{"compound": "B4CoHf", "space_group": "Pbam", "method": "r2SCAN meta-GGA", "imaginary part of the interband dielectric function at 0.5 eV": 64, "imaginary part of the interband dielectric function at 0.75 eV": 51, "imaginary part of the interband dielectric function at 1 eV": 34, "imaginary part of the interband dielectric function at 1.25 eV": 25, "imaginary part of the interband dielectric function at 1.5 eV": 20, "imaginary part of the interband dielectric function at 2 eV": 15}
{"compound": "MnRuV", "space_group": "I4mm", "method": "r2SCAN meta-GGA", "imaginary part of the interband dielectric function at 0.5 eV": 32, "imaginary part of the interband dielectric function at 0.75 eV": 30, "imaginary part of the interband dielectric function at 1 eV": 27, "imaginary part of the interband dielectric function at 1.25 eV": 34, "imaginary part of the interband dielectric function at 1.5 eV": 39, "imaginary part of the interband dielectric function at 2 eV": 37}